According to DFT-HSE06, a $\mathrm{Sn_{i}}^{×}$ center in Sn$_{3}$AuSb (P1) (30-atom cell) has an electronic density of states near the Fermi level (within about 0.4 eV) of 0.392 states/eV per atom.

According to DFT-PBEsol, O substituting for N (site 3 of 8) in TaNbN2 (P3m1) (12.5% O) has an electronic density of states near the Fermi level (within about 0.4 eV) of 0.280 states/eV per atom.

According to HISS, a $\mathrm{Cu_{Al}}^{×}$ center (site 4 of 4) in Al$_{7}$Cu (P4/mmm) (32-atom cell) has an electronic density of states near the Fermi level (within about 0.4 eV) of 0.294 states/eV per atom.

At the DFT-r2SCAN level, HfTaSnS6 (P3m1) shows an electronic density of states near the Fermi level (within about 0.4 eV) of 0.230 states/eV per atom.